Simulation summary

DFT-HSE06 predicts that Rh2MoTi3 (P-3m1, #164) has a density of states within about 0.4 eV of the Fermi level of 0.303 states/eV per atom. r2SCAN+SOC predicts that an Ir2Ca3Ge4(010) slab (C2/m, #12) (film thickness 4.3 Å) has a work function of 3.77 eV. MGGAC gives Ga2CoRu (Fm-3m, #225) a theoretical band gap of 0.00 eV. DFT-r2SCAN gives Al8Nb3 (C2/m, #12) a shortest distance between two atoms of 2.696 Å. DFT-PBEsol gives a CoRu4(0001) slab (R-3m, #166) (film thickness 10.6 Å) a mean distance to the nearest neighbour of 2.572 Å, a distance between the film's outermost nuclei of 8.292 Å and a shortest distance between two atoms of 2.572 Å. GAM predicts that Zn2BaO3 (Immm, #71) has a shear modulus (Hill average) of 44.75 GPa, a Young's modulus (Hill average) of 117.0 GPa and a Poisson's ratio (Hill average) of 0.307. HSE06+D3(BJ) predicts that an ultrathin sheet of SnZrS4 (C2/m, #12) (1-layer slab) has an electron affinity of 5.10 eV. DFT-r2SCAN predicts that the (100) surface of V2MoO6 (P42/mnm) (7.0 Å film) (remark: doubtful: differences from other cells or methods may come from unequal k-meshes, smearings or other settings) has a largest spin moment on one atom of 1.543 μB. DFT-PBEsol predicts that a Sn2Zr4CN(11-20) slab (P-3m1, #164) (film thickness 6.6 Å) has a surface energy of 1.95 J/m2. DFT-r2SCAN predicts that a Sb-on-P substitution (next to 3 Nb and 3 Ta) in Nb4Ta2As3P3 (C2, #5) (site fraction 1/9) has a lattice constant a of 4.830 Å, a lattice constant b of 11.66 Å, a lattice constant c of 7.617 Å, a mean distance from the doped site to its 6 nearest neighbours of 2.699 Å and a change in volume per atom of 1.810 %. evGW0@r2SCAN predicts that HgC4N2H4Br2 (C2/m, #12) has a theoretical widest gap near the Fermi level of 4.704 eV and a theoretical gap between filled and empty levels of 4.704 eV. DFT-HSE06 gives Y2VAsO8 (I-4m2) a bulk modulus of 137 GPa.